First-principles data

Within r²SCAN+rVV10, HfTe3 [P21/m] is found to have a spin polarisation of the current, negative for the minority spin of 0.0 %, a root-mean-square Fermi velocity of 6.90 10⁵ m/s, a lowest plasma frequency of any direction of 0.79 eV, a resistivity times mean free path of 30.1 10⁻¹⁶ Ω m², a resistivity times mean free path, along the best axis of 13.7 10⁻¹⁶ Ω m² and a resistivity times mean free path, along the worst axis of 320.7 10⁻¹⁶ Ω m². Within r²SCAN, orthorhombic Ag1 Cu2 P1 S1 Se3 [Pmn2_1, no. 31] is found to have a volume of 20.8 Å³ per atom. cubic As1 K3 Se3 [P2_13, no. 198] was studied in r²SCAN+rVV10, where its static dielectric constant equals 7.7. Within r²SCAN, tetragonal Cd4 Cs1 Sb3 [P4/mmm, no. 123] is found to have a net magnetic moment of 0.00 μB per atom. tetragonal As2 Si1 Zn1 [P-42c, no. 112] was studied in HSE06, where its volume equals 21.6 Å³ per atom. Within r²SCAN, monoclinic Pd1 S1 Se1 [Cc, no. 9] is found to have a density of 6.11 g/cm³, an energy above competing phases of 33 meV/atom and a cohesive energy of 3.50 eV/atom. Within r²SCAN+D4, from the Fermi surface, trigonal S1 Se1 Ta1 [P3m1, no. 156] is found to have a mean plasma frequency of 4.49 eV. Within r²SCAN, Sr2Au2GeSi [P-6m2] is found to have a volume of 24.9 Å³ per atom. Within r²SCAN, monoclinic S4 Si1 Ti1 [C2/m, no. 12] is found to have an electronic permittivity of 7.83. tetragonal Tl1 Zr1 [P4/mmm, no. 123] was studied in r²SCAN, where its density equals 10.90 g/cm³, its energy above competing phases equals -9 meV/atom, its cohesive energy equals 4.05 eV/atom and its states at Fermi level equals 0.58 per eV per atom. orthorhombic Cu3 Ho1 I6 [Pmn2_1, no. 31] was studied in r²SCAN, where its static dielectric constant equals 7.0. hexagonal P4 Rh6 Sc1 [P-6, no. 174] was studied in r²SCAN, where its density equals 8.48 g/cm³, its energy above competing phases equals 46 meV/atom, its cohesive energy equals 5.52 eV/atom and its states at Fermi level equals 0.39 per eV per atom. Within PBEsol, Na2MgP [P4/nmm] is found to have a resistivity at 300 K of 15.5 μΩ cm. orthorhombic F7 N1 Nb2 [Ima2, no. 46] was studied in HSE06, where its calculated band gap equals 2.89 eV. trigonal Ba6 Cd1 Nb2 O18 Sn3 [P-3m1, no. 164] was studied in HSE06, where its assured density-of-states mass of the holes in HSE06 equals 6.12 mₑ. Within HSE06, hexagonal Cu1 Er3 S7 Si1 [P6_3, no. 173] (remark: 4f levels left out) is found to have a calculated least direct gap of 3.04 eV.